Calculated properties

Q: What does RPBE//rev-vdW-DF2 give for the surface reaction SiHI_ads → SiH_ads + I_ads on Ti5Si3(0001), Si/Ti termination (remark: the program warned about an electronic state; the barrier may be far too high, as the top wasn't joined to the reactant; no saddle, as the path falls straight to the products)?
A: The energy of the proposed path's top above the adsorbed reactant is 0.79 eV.

Q: What does optB88-vdW//rev-vdW-DF2 give for SiH2Cl2(ads) → SiH2Cl(ads) + Cl(ads) on the Rh(100) surface (remark: the same calculation in rev-vdW-DF2 missed its lab check; it probably has a faster way to split; no saddle was found on the path; a reactant or product has no intact minimum; further bonds break past the saddle)?
A: The energy of the proposed path's top above the adsorbed reactant is 0.00 eV and the energy of the proposed path's top relative to the gas-phase reactant is -0.70 eV.